{"formula": "TiFeCoZn", "sg": "#47", "xc": "r²SCAN", "average Bader charge of Ti [e]": 1.29, "average Bader charge of Fe [e]": -0.35, "average Bader charge of Co [e]": -0.65, "average Bader charge of Zn [e]": -0.28}
{"formula": "SnO(SeO3)", "sg": "Ima2", "xc": "r²SCAN", "average Bader charge of Sn [e]": 2.64, "average Bader charge of Se [e]": 2.16, "average Bader charge of O [e]": -1.20}
{"formula": "C16H14N2O4S", "sg": "#2", "xc": "r²SCAN+rVV10", "average Bader charge of C [e]": 0.20, "average Bader charge of H [e]": 0.12, "average Bader charge of O [e]": -1.30, "average Bader charge of N [e]": -1.39, "average Bader charge of S [e]": 3.16}
{"formula": "Sm2Cr2C3", "sg": "#12", "xc": "r²SCAN", "average Bader charge of Sm [e]": 1.55, "average Bader charge of Cr [e]": 0.99, "average Bader charge of C [e]": -1.69}
{"formula": "La3SbO3", "sg": "#12", "xc": "r²SCAN", "average Bader charge of La [e]": 1.95, "average Bader charge of Sb [e]": -1.66, "average Bader charge of O [e]": -1.40}
{"formula": "Sc6C2S", "sg": "P-31m", "xc": "r²SCAN", "average Bader charge of Sc [e]": 1.08, "average Bader charge of C [e]": -2.37, "average Bader charge of S [e]": -1.76}
{"formula": "Y2Ni3PtP4", "sg": "#115", "xc": "r²SCAN", "average Bader charge of Y [e]": 1.79, "average Bader charge of Ni [e]": -0.08, "average Bader charge of Pt [e]": -0.77, "average Bader charge of P [e]": -0.64}
{"formula": "Tl2CoCl4", "sg": "P21/m", "xc": "r²SCAN+U+rVV10", "average Bader charge of Tl [e]": 0.77, "average Bader charge of Co [e]": 1.19, "average Bader charge of Cl [e]": -0.68}
{"formula": "Tl2AgGaF6", "sg": "#225", "xc": "r²SCAN", "average Bader charge of Tl [e]": 0.90, "average Bader charge of Ag [e]": 0.81, "average Bader charge of Ga [e]": 2.18, "average Bader charge of F [e]": -0.80}
{"formula": "BiRh(SeO3)3", "sg": "#19", "xc": "r²SCAN", "average Bader charge of Bi [e]": 2.09, "average Bader charge of Rh [e]": 1.47, "average Bader charge of Se [e]": 2.07, "average Bader charge of O [e]": -1.09}
{"formula": "Ti4NiC2", "sg": "Cmcm", "xc": "r²SCAN", "average Bader charge of Ti [e]": 1.47, "average Bader charge of Ni [e]": -1.82, "average Bader charge of C [e]": -2.03}
{"formula": "Hf2Ni2Al", "sg": "#65", "xc": "r²SCAN", "average Bader charge of Hf [e]": 1.42, "average Bader charge of Ni [e]": -1.65, "average Bader charge of Al [e]": 0.46}